DFT results

Task: estimate the DFT (r2SCAN) result for a neutral aluminum self-interstitial in In7AlSb8 (indium aluminum antimonide) (No. 38) (32-atom supercell, elemental reference states) (remark: doubtful).
Answer: formation energy 2.33 eV

Task: estimate the DFT (r2SCAN) result for the neutral phosphorus vacancy (site 4 of 5) in Al3In3P5As (No. 1) (24-atom supercell, elemental reference states).
Answer: formation energy 3.48 eV

Q: What does DFT (r2SCAN) give for a neutral Au vacancy in AuAl (P4/nmm) (32-atom cell, Al-rich)?
A: The formation energy is 0.55 eV.

Task: estimate the hybrid DFT (HSE06) result for a neutral F interstitial in Hf2TiGeO8 (P2/m) (24-atom cell, from the pure elements) (remark: doubtful: it includes the strain energy of another functional's geometry).
Answer: formation energy 2.07 eV

Task: estimate the MACE-MPA-0 (machine-learned potential) result for a neutral platinum self-interstitial in La2ScPt3Si4 (lanthanum scandium platinum silicide) (No. 115) (30-atom supercell, elemental reference states).
Answer: formation energy 0.92 eV

Task: estimate the hybrid DFT (HSE06) result for the neutral oxygen vacancy (next to 4 Li and 2 Np) in Li4NpO5 (lithium neptunium oxide) (No. 87) (30-atom supercell, elemental reference states) (remark: doubtful: it includes the strain energy of another functional's geometry).
Answer: formation energy 4.94 eV

Q: What does r2SCAN+rVV10 give for a neutral Ti vacancy in TiRh2Si (I4/mmm) (32-atom cell, from the pure elements)?
A: The formation energy is 2.58 eV.

Q: What does DFT-PBEsol give for a neutral nickel self-interstitial in NiRb2Br4Cl2 (No. 139) (36-atom supercell, elemental reference states) (remark: doubtful)?
A: The formation energy is -0.70 eV.

Q: What does MS-B86bl give for neutral interstitial nitrogen in intermetallic Nb7Ir6 (No. 166) (52-atom supercell, Ir-rich conditions) (remark: doubtful: it includes the strain energy of another functional's geometry)?
A: The formation energy is -0.19 eV.

Task: estimate the PET-MAD-S 1.6 (machine-learned potential) result for a neutral aluminum self-interstitial in intermetallic AgAl6 (No. 166) (28-atom supercell, Ag-rich conditions).
Answer: formation energy 3.78 eV

Q: What does DFT (r2SCAN) give for neutral vanadium on the ruthenium site (14-fold site) in intermetallic V2MoRu3 (No. 123) (24-atom supercell, elemental reference states)?
A: The formation energy is -0.64 eV.

Task: estimate the DFT (LDA) result for neutral phosphorus on the antimony site in Ga3InP2Sb2 (No. 115) (32-atom supercell, elemental reference states) (remark: doubtful: it includes the strain energy of another functional's geometry).
Answer: formation energy -0.19 eV

Q: What does r2SCAN+D3(BJ) give for neutral arsenic on the phosphorus site in Al3InPAs3 (No. 25) (32-atom supercell, elemental reference states) (remark: doubtful: it includes the strain energy of another functional's geometry)?
A: The formation energy is 0.14 eV.

Task: estimate the MACE-MPA-0 (machine-learned potential) result for the neutral copper vacancy (site 2 of 2) in intermetallic Cu6InGa (No. 187) (24-atom supercell, elemental reference states).
Answer: formation energy 0.50 eV

Task: estimate the rVV10 result for neutral vanadium on the sulfur site (site 6 of 6) in VMo3S6Se2 (No. 156) (36-atom supercell, elemental reference states).
Answer: formation energy 3.94 eV

Q: What does r2SCAN-L give for the neutral gold vacancy (12-fold site) in intermetallic Au5AgGa (No. 123) (28-atom supercell, elemental reference states) (remark: doubtful: it includes the strain energy of another functional's geometry)?
A: The formation energy is 0.46 eV.